1. InSbSSe2 in P3m1, +0.5% uniaxial strain along [11-20]: OFR2 CBM effective mass 0.17 m_0
2. TlH2N in P21/m, +1% biaxial strain in the (001) plane: r2SCAN+rVV10 (remark: doubtful: a label or description may not fit the structure that was computed) CBM effective mass 0.34 m_0